First-principles data

1. diamond (carbon), substitutional Ni dopant (Ni_C), 1 in 54: PBEsol+SOC (remark: doubtful: the moment doesn't fit the electron count, so bands are partly filled on this k-mesh) net spin moment of the cell 0.814 μB, largest spin moment on one atom 0.340 μB, largest orbital moment on one atom, in size 0.010 μB